First-principles data

DFT (r2SCAN) gives the (001) surface of Ba2TaNb4O9 [P4/mmm] a surface energy per unit area of 1.13 J m⁻².